First-principles data

| compound | symmetry | case | theory | remark | result |
|---|---|---|---|---|---|
| CaHOAt | C2/m | (010) surface plane, d_slab = 8.3 Å | HSE | - | theoretical band gap 4.25 eV |
| BeZn2Te3 | - | (100)-cut slab, thickness ≈ 8 Å, indexed as {110} in the underlying cubic cell | HISS | - | theoretical smallest direct gap 3.120 eV |
| MgLaSn | P6_3/mmc | neutral point defect Sn_{Mg}, 36-atom supercell | HSE | - | density of states within about 0.4 eV of the Fermi level 0.262 states/eV per atom |
| Hf2TiIrO8 | Cmm2 | (010) surface plane, d_slab = 10.1 Å | HSE | - | theoretical band gap 0.00 eV |
| CaLa3InSnGe4 | Pm | - | SevenNet-l3i5 (machine-learned potential) | - | formation energy -0.75 eV per atom |
| ZrOTe | P4/nmm | - | SevenNet-0+D3(BJ) (machine-learned potential) | - | volume 19.2 Å³ per atom |
| Mo4CoNi3Ge4 | Pm | - | PET-OMat-S (machine-learned potential) | - | volume 13.6 Å³ per atom |
| In4GaAs3Sb2 | R3m | (11-20) surface plane, d_slab = 6.6 Å | HSE12+SOC | - | ionization potential 5.23 eV |
| NaCl-type radium oxide | - | Y substituting for Ra, site fraction 1/16 | r²SCAN | doubtful: the moment doesn't fit the electron count, so bands are partly filled on this k-mesh | net spin moment of the cell 0.773 μB; largest spin moment on one atom 0.026 μB |
| Ti5AlSb2 | I4/mcm | (101) surface plane, d_slab = 11.5 Å | GGA-PBEsol | - | density of states within about 0.2 eV of the Fermi level 1.182 states/eV per atom |
| NdTe3 | Cmcm | sheet, 1 layer | HSE06+D3(BJ) | - | theoretical band gap 0.00 eV |
| Zr2TaC2N | P3m1 | - | SevenNet-0 (machine-learned potential) | - | bulk modulus 263 GPa |